First-principles data

With r2SCAN on HSE06 geometries, we obtain for the silicon–vacancy complex (Si_Al–V_Al) in w-AlN (charge +1, spin 3/2, about C1 symmetry, nucleus: N with 3 Al at 1.87 to 1.89 Å, 3.52 Å from the atom with the most spin, mean of 2 alike) (remark: the ground state is unsure) an e²Qq/h (¹⁴N) of 5.26 MHz and a ∫(ρ↑ − ρ↓) dV over the atom's Voronoi cell of 0.790 electrons.